Simulation summary

crystal, symmetry, system, theory, result
MgSn4Te5, C2/m, -, r2SCAN+rVV10, formation energy -0.41 eV per atom
LiMgBi, Cmmm, "gap: own, wavelength: 365, period: 100, width: 30, height: 150", "r2SCAN, with independent particles", film's refractive index n at 365 nm 2.79; film's extinction coefficient k at 365 nm 2.25
rhombohedral Ba4 Ca1 Nb2 O12 Sn1, R3̄m, -, DFT (r2SCAN), bulk modulus 136 GPa
rhombohedral Hf4 Mo4 Os1 Ta3, R3m, "wavelength: 633, thickness: 10", "r2SCAN, from the optical spectrum", plasma energy of the free electrons 3.54 eV